Calculated properties

bare Ru(0001), band of the C-H stretch of CH3 bonded to N (the highest in wavenumber of 4 such; 2 modes per cell) at the reacting site after the step Ti(NMe2)4 → Ti(NMe2)3* + NMe2*, 1.0 nm² cell by rev-vdW-DF2 (remark: the product may have lower forms) -> mean length of the stretching bonds 1.098 Å
hydroxylated (-111)-oriented monoclinic HfO2 surface with 2.3 × 10¹⁴ terminal and 2.3 × 10¹⁴ bridging OH per cm², band of the O-H stretch of hydrogen-bonded OH bonded to two Hf (the higher in wavenumber of 2 such; one mode per cell) at the reacting site after the step O-H* + MoOCl4 → O-MoOCl3* + HCl, supercell cross-section 1.3 nm² by rev-vdW-DF2 (remark: other bonds also changed, which the equation doesn't show; the product may have lower forms) -> mean length of the stretching bonds 0.996 Å
α-cristobalite SiO2(101) with 4.9 single silanols per nm², band of the antisymmetric C-H stretch of CH3 bonded to Al (4 modes per cell) at the reacting site after the step O-SiMe3* + AlMe3 → O-AlMe2* + SiMe4 (earlier: SiMe3(NMe2) binds at O-H and loses NMe2 as HNMe2), 1.6 nm² cell by rev-vdW-DF2 (remark: the product may have lower forms) -> mean length of the stretching bonds 1.105 Å
β-Si3N4(0001) with 6.0 NH2 and 6.0 NH per nm², band of the C-O stretch of CO bonded to Ru (the lower in wavenumber of 2 such; one mode per cell) at the reacting site after the step Ru(dmbd)(CO)3 → Ru(dmbd)(CO)2* + CO (dmbd = 2,3-dimethylbutadiene), 1.5 nm² cell by rev-vdW-DF2 (remark: the product may have lower forms) -> mean length of the stretching bonds 1.172 Å
bare beta-Ga2O3 (010), band of the symmetric N-C stretch of CH3 bonded to N (one mode per cell) at the reacting site after the step SiMe3(NMe2) → SiMe3* + NMe2*, supercell cross-section 1.4 nm² by r²SCAN+rVV10 (remark: the product may have lower forms) -> mean length of the stretching bonds 1.489 Å, Cartesian force constant between the bond's two atoms (along the bond) 16.5 eV/Å²
Mo(110), with half a layer of O in threefold hollows (2×1), band of the Si-O stretch of O bonded to three Mo and Si (mixed with the symmetric Mo-O stretch of O bonded to three Mo and Si; one mode per cell) at the reacting site after the step SiMe3(NMe2) → SiMe3* + NMe2*, 1.1 nm² cell by r²SCAN+rVV10 (remark: the product may have lower forms) -> mean length of the stretching bonds 1.707 Å, Cartesian force constant between the bond's two atoms (along the bond) 13.9 eV/Å², share of the named motion in the band 59 %
bare Ge(001) slab with the (2×1) reconstruction, band of the antisymmetric Ge-H stretch of GeH3 bonded to Ge (2 modes per cell) at the reacting site after the step GeH4(g) → GeH3* + H* (at the two atoms of one dimer (bare Ge and bare Ge)), supercell cross-section 2.6 nm² by r²SCAN+rVV10 (remark: the product may have lower forms) -> mean length of the stretching bonds 1.530 Å, Cartesian force constant between the bond's two atoms (along the bond) 15.7 eV/Å²
hydroxylated (-111) face of monoclinic-phase ZrO2 with bridge-bonded OH at an areal density of 4.5 nm⁻², band of the Zr-O stretch of O bonded to Hf and Zr (mixed with the antisymmetric Zr-O stretch of O bonded to Hf and three Zr; one mode per cell) at the reacting site before the step O-H* + O-HfCl3* → (O)2HfCl2* + HCl (earlier: HfCl4 binds at O-H and loses Cl as HCl), supercell cross-section 1.3 nm² by r²SCAN+rVV10 -> mean length of the stretching bonds 2.011 Å, Cartesian force constant between the bond's two atoms (along the bond) 10.9 eV/Å²
bare hexagonal La2O3(0001), band of the antisymmetric N-C stretch of CH3 bonded to N (mixed with the rock of CH3 bonded to N; one mode per cell) at the reacting site after the step SiMe3(NMe2) → SiMe3* + NMe2*, supercell cross-section 1.2 nm² by r²SCAN+rVV10 (remark: the product may have lower forms) -> mean length of the stretching bonds 1.451 Å, Cartesian force constant between the bond's two atoms (along the bond) 18.7 eV/Å², share of the named motion in the band 60 %
clean (0001) face of α-phase Al2O3, band of the Hf-Cl stretch of Cl bonded to Hf (mixed with the motion of the slab's own bonds; 2 modes per cell) at the reacting site after the step HfCl4 → HfCl3* + Cl*, supercell cross-section 1.4 nm² by DFT (PBEsol) (remark: other bonds also changed, which the equation doesn't show; the product may have lower forms) -> mean length of the stretching bonds 2.313 Å
θ-TaN(0001), with a full layer of NH in the places of the next N, band of the antisymmetric Ta-N stretch of NH bonded to three Ta (mixed with the skeletal bend at NH bonded to three Ta; the higher in wavenumber of 2 such; 7 modes per cell), 0.9 nm² cell by DFT (PBEsol) (remark: an idealized termination) -> mean length of the stretching bonds 2.093 Å
Si(111) slab with H atoms on the remaining surface sites, band of the Si-Si stretch of SiH2 bonded to two Si (mixed with the Si-Si stretch of SiH3 bonded to Si; one mode per cell) at the reacting site after the step Si2H6(g) → Si2H5* + H* (at two neighbouring top atoms (bare Si and bare Si)), supercell cross-section 1.2 nm² by rev-vdW-DF2 (remark: the product may have lower forms) -> mean length of the stretching bonds 2.359 Å
Al(111) (clean), band of the antisymmetric C-H stretch of CH3 bonded to Si (6 modes per cell) at the reacting site before the step SiMe3* → SiMe2* + Me* (earlier: SiMe3(NMe2) dissociates at its bond to NMe2), supercell cross-section 1.1 nm² by rev-vdW-DF2 -> mean length of the stretching bonds 1.104 Å
OH/H-terminated AlN(10-10) (one OH on each surface Al, one H on each surface N), band of the symmetric Mo-O stretch of O bonded to Mo (one mode per cell) at the reacting site after the step O-H* + MoO2Cl2 → O-MoO2Cl* + HCl, supercell cross-section 0.9 nm² by rev-vdW-DF2 (remark: the product may have lower forms) -> mean length of the stretching bonds 1.702 Å
a-InGaZnO4, bare surface, band of the Al-O stretch of O bonded to Al and Ga (mixed with the Ga-O stretch of O bonded to Al and Ga; one mode per cell) at the reacting site after the step AlMe2* → AlMe* + Me* (earlier: AlMe3 monomer dissociates at its bond to Me), supercell cross-section 1.2 nm² by rev-vdW-DF2 (remark: one small patch, and a learned potential made the glass; the product may have lower forms) -> mean length of the stretching bonds 1.702 Å
clean Cu2O(111) slab, band of the Hf-Cl stretch of Cl bonded to Hf (mixed with the Cu-O stretch of O bonded to three Cu and Hf; one mode per cell) at the reacting site after the step HfCl4 → HfCl3* + Cl*, supercell cross-section 1.2 nm² by DFT (PBEsol) (remark: another termination may be more stable; the product may have lower forms) -> mean length of the stretching bonds 2.346 Å